Within r²SCAN, an In atom (bonded to 5 O; 3.87 Å from the defect) at interstitial H (charge +1; as a hydroxyl; nearest metals In at 2.6 Å, Zn at 2.7 Å, Zn at 2.7 Å, Zn at 2.7 Å and Ga at 3.3 Å) in low-density amorphous InGaZnO₄ (5.24 g/cm³) (remark: such values missed their lab check, which had only other elements; a learned potential made the glass) is found to have a ¹¹⁵In nuclear quadrupole coupling constant (C_Q) of -235 MHz and a quadrupolar asymmetry parameter η_Q of 0.73.

An In atom (bonded to 5 O; 4.00 Å from the defect) at an O vacancy holding one H (charge +1; as H on metal; the missing O was bonded to 2 In, 1 Ga and 1 Zn; nearest metals Ga at 1.7 Å, In at 2.1 Å, In at 2.6 Å, Zn at 2.6 Å and Ga at 3.7 Å) in amorphous In-Ga-Zn oxide (In:Ga:Zn = 1:3:2) was studied in LAK on r2SCAN geometries (remark: such values missed their lab check, which had only other elements; a learned potential made the glass), where its ¹¹⁵In nuclear quadrupole coupling constant (C_Q) equals -100 MHz.

Within r2SCAN with semicore states, an In atom (bonded to 6 O at 2.11 to 2.31 Å) in amorphous In-Zn oxide (In:Zn = 2:1) (defect-free, quenched sample 1) (remark: such values missed their lab check, which had only other elements; a learned potential made the glass) is found to have a ¹¹⁵In nuclear quadrupole coupling constant (C_Q) of 248 MHz.

Within LAK on r2SCAN geometries, an In atom (bonded to 6 O; to 5 O without the defect; 3.40 Å from the defect) at an O vacancy (charge +2; the missing O was bonded to 2 In and 1 Zn; nearest metals Zn at 2.0 Å, In at 2.3 Å, In at 2.6 Å, Ga at 3.2 Å and Zn at 3.3 Å) in amorphous multicomponent oxide with In, Ga and Zn cations in a mole ratio of 3:1:2 (remark: such values missed their lab check, which had only other elements; a learned potential made the glass) is found to have a ¹¹⁵In nuclear quadrupole coupling constant (C_Q) of 91 MHz.

An In atom (with a share of the trapped electrons; neighbours O at 2.10, 2.17, 2.24, 2.37 and 2.49 Å; nearest metal In at 3.07 Å; 1.82 Å from the defect) at an O vacancy holding one H (charge -1; as H on metal; the missing O was bonded to 2 In and 1 Zn; nearest metals In at 1.6 Å, In at 1.8 Å, Zn at 2.3 Å, In at 3.2 Å and In at 3.3 Å) in amorphous In-Zn oxide (In:Zn = 1:1) was studied in LAK on r2SCAN geometries (remark: such values missed their lab check, which had only other elements; a learned potential made the glass; the structure isn't a minimum in HSE06; it may ionize in a larger cell; metals trap two of the electrons, and in HSE06 such forms are almost never as stable as charge +1), where its ¹¹⁵In nuclear quadrupole coupling constant (C_Q) equals -230 MHz and its quadrupolar asymmetry parameter η_Q equals 0.85.

An In atom (bonded to 6 O; 3.13 Å from the defect) at interstitial H (charge -1; as a hydroxyl; nearest metals In at 2.8 Å, In at 2.8 Å, In at 2.9 Å, In at 3.0 Å and In at 3.1 Å) in amorphous In-Ga-Zn oxide (In:Ga:Zn = 2:1:1) was studied in LAK on r2SCAN geometries (remark: such values missed their lab check, which had only other elements; a learned potential made the glass; it may ionize in a larger cell; metals trap two of the electrons, and in HSE06 such forms are almost never as stable as charge +1; includes a lasting rearrangement of the glass), where its ¹¹⁵In nuclear quadrupole coupling constant (C_Q) equals -190 MHz.

An In atom (bonded to 6 O; 3.76 Å from the defect) at interstitial H (charge -1; as a hydroxyl; nearest metals In at 2.6 Å, In at 2.6 Å, In at 2.8 Å, In at 2.9 Å and In at 3.0 Å) in amorphous In2O3 was studied in r²SCAN (remark: such values missed their lab check, which had only other elements; a learned potential made the glass; it may ionize in a larger cell; metals trap two of the electrons, and in HSE06 such forms are almost never as stable as charge +1; includes a lasting rearrangement of the glass), where its ¹¹⁵In nuclear quadrupole coupling constant (C_Q) equals 216 MHz and its quadrupolar asymmetry parameter η_Q equals 0.24.

An In atom (bonded to 6 O; 3.43 Å from the defect) at an O vacancy (charge +2; the missing O was bonded to 3 In; nearest metals In at 2.2 Å, In at 2.2 Å, In at 2.7 Å, In at 3.4 Å and In at 3.6 Å) in amorphous multicomponent oxide with In, Ga and Zn cations in a mole ratio of 3:1:1 was studied in LAK on r2SCAN geometries (remark: such values missed their lab check, which had only other elements; a learned potential made the glass; includes a lasting rearrangement of the glass), where its ¹¹⁵In nuclear quadrupole coupling constant (C_Q) equals 164 MHz.

Within r²SCAN, an In atom (with a share of the trapped electrons; neighbours O at 2.07, 2.18, 2.29 and 2.46 Å; nearest metal In at 2.87 Å; 3.53 Å from the defect) at interstitial H (charge -1; as a hydroxyl; nearest metals Zn at 2.6 Å, In at 2.8 Å, In at 2.9 Å, In at 3.1 Å and In at 3.1 Å) in amorphous multicomponent oxide with In, Ga and Zn cations in a mole ratio of 5:1:3 (remark: such values missed their lab check, which had only other elements; a learned potential made the glass; metals trap two of the electrons, and in HSE06 such forms are almost never as stable as charge +1; includes a lasting rearrangement of the glass) is found to have a ¹¹⁵In nuclear quadrupole coupling constant (C_Q) of 268 MHz and a quadrupolar asymmetry parameter η_Q of 0.70.

An In atom (bonded to 5 O; 2.91 Å from the defect) at interstitial H (charge -1; as H on metal; nearest metals Zn at 1.7 Å, In at 1.9 Å, Zn at 2.5 Å, In at 2.9 Å and Zn at 3.2 Å) in amorphous multicomponent oxide with In, Ga and Zn cations in a mole ratio of 1:1:4 was studied in LAK on r2SCAN geometries (remark: such values missed their lab check, which had only other elements; a learned potential made the glass; usually not the lowest form at this charge), where its ¹¹⁵In nuclear quadrupole coupling constant (C_Q) equals 101 MHz.

Within r²SCAN, an In atom (bonded to 6 O at 2.10 to 2.36 Å) (the lower in coupling of 2 such) in amorphous In-Ga mixed oxide with a molar In-to-Ga ratio of 1:1 (defect-free, quenched sample 3) (remark: such values missed their lab check, which had only other elements; a learned potential made the glass) is found to have a ¹¹⁵In nuclear quadrupole coupling constant (C_Q) of 72 MHz and a quadrupolar asymmetry parameter η_Q of 0.51.

Within r²SCAN, an In atom (bonded to 6 O; 3.61 Å from the defect) at interstitial H (charge +1; as a hydroxyl; nearest metals Zn at 2.4 Å, In at 2.5 Å, Zn at 2.5 Å, In at 2.6 Å and In at 2.6 Å) in amorphous multicomponent oxide with In, Ga and Zn cations in a mole ratio of 4:2:3 (remark: such values missed their lab check, which had only other elements; a learned potential made the glass) is found to have a ¹¹⁵In nuclear quadrupole coupling constant (C_Q) of 115 MHz and a quadrupolar asymmetry parameter η_Q of 0.49.

An In atom (bonded to 5 O at 2.08 to 2.24 Å) in amorphous In-Ga-Zn oxide (In:Ga:Zn = 1:1:2) (defect-free, quenched sample 5) was studied in LAK on r2SCAN geometries (remark: such values missed their lab check, which had only other elements; a learned potential made the glass), where its ¹¹⁵In nuclear quadrupole coupling constant (C_Q) equals 75 MHz.

Within LAK on r2SCAN geometries, an In atom (bonded to 6 O at 2.15 to 2.47 Å) in amorphous In-Ga mixed oxide with a molar In-to-Ga ratio of 3:1 (defect-free, quenched sample 1) (remark: such values missed their lab check, which had only other elements; a learned potential made the glass) is found to have a ¹¹⁵In nuclear quadrupole coupling constant (C_Q) of 199 MHz.

Within r²SCAN, an In atom (bonded to 4 O at 1.99 to 2.06 Å) in amorphous multicomponent oxide with In, Ga and Zn cations in a mole ratio of 4:1:1 (defect-free, quenched sample 2) (remark: such values missed their lab check, which had only other elements; a learned potential made the glass) is found to have a ¹¹⁵In nuclear quadrupole coupling constant (C_Q) of -129 MHz and a quadrupolar asymmetry parameter η_Q of 0.81.

An In atom (bonded to 5 O at 2.05 to 2.25 Å) in amorphous In-Ga-Zn oxide (In:Ga:Zn = 2:2:1) (defect-free, quenched sample 1) was studied in HSE06 on r2SCAN geometries (remark: such values missed their lab check, which had only other elements; a learned potential made the glass), where its ¹¹⁵In nuclear quadrupole coupling constant (C_Q) equals -235 MHz.

Within r2SCAN with semicore states, an In atom (bonded to 6 O at 2.10 to 2.46 Å) in amorphous In-Ga-Zn oxide (In:Ga:Zn = 2:1:2) (defect-free, quenched sample 2) (remark: such values missed their lab check, which had only other elements; a learned potential made the glass) is found to have a ¹¹⁵In nuclear quadrupole coupling constant (C_Q) of 290 MHz.

Within r²SCAN, an In atom (bonded to 5 O and 1 H; to 6 O without the defect; 2.20 Å from the defect) at interstitial H (charge -1; as H on metal; nearest metals In at 1.7 Å, In at 2.2 Å, Zn at 2.3 Å, Zn at 3.4 Å and In at 3.5 Å) in amorphous multicomponent oxide with In, Ga and Zn cations in a mole ratio of 10:1:1 (remark: such values missed their lab check, which had only other elements; a learned potential made the glass; usually not the lowest form at this charge; includes a lasting rearrangement of the glass) is found to have a ¹¹⁵In nuclear quadrupole coupling constant (C_Q) of -266 MHz and a quadrupolar asymmetry parameter η_Q of 0.57.

Within r²SCAN, an In atom (bonded to 5 O; to 6 O without the defect; 2.53 Å from the defect) at an O vacancy (charge 0; the missing O was bonded to 2 In, 1 Ga and 1 Zn; nearest metals Ga at 1.6 Å, In at 1.7 Å, Zn at 2.1 Å, In at 2.5 Å and In at 3.5 Å) in amorphous multicomponent oxide with In, Ga and Zn cations in a mole ratio of 2:3:1 (remark: such values missed their lab check, which had only other elements; a learned potential made the glass) is found to have a ¹¹⁵In nuclear quadrupole coupling constant (C_Q) of -320 MHz and a quadrupolar asymmetry parameter η_Q of 0.57.

An In atom (with a share of the trapped electrons; neighbours O at 2.13, 2.20, 2.22, 2.28 and 2.59 Å; nearest metal In at 2.87 Å; 2.07 Å from the defect) at an O vacancy (charge 0; the missing O was bonded to 2 In and 2 Ga; nearest metals In at 2.1 Å, In at 2.1 Å, Ga at 2.1 Å, Ga at 2.4 Å and In at 3.5 Å) in amorphous multicomponent oxide with In, Ga and Zn cations in a mole ratio of 3:2:1 was studied in HSE06 on r2SCAN geometries (remark: such values missed their lab check, which had only other elements; a learned potential made the glass), where its ¹¹⁵In nuclear quadrupole coupling constant (C_Q) equals -249 MHz and its quadrupolar asymmetry parameter η_Q equals 0.71.

Within LAK on r2SCAN geometries, an In atom (bonded to 6 O; 3.96 Å from the defect) at interstitial H (charge -1; as H on metal; nearest metals Zn at 1.6 Å, Zn at 1.7 Å, In at 2.9 Å, In at 3.1 Å and Zn at 3.3 Å) in amorphous multicomponent oxide with In, Ga and Zn cations in a mole ratio of 2:1:3 (remark: such values missed their lab check, which had only other elements; a learned potential made the glass; usually not the lowest form at this charge) is found to have a ¹¹⁵In nuclear quadrupole coupling constant (C_Q) of 283 MHz.